The Na_i defect in orthorhombic PbZrO3 was studied in r²SCAN, where its QTAIM charge of the Na atom with the defect in the +1 charge state equals 0.82 e.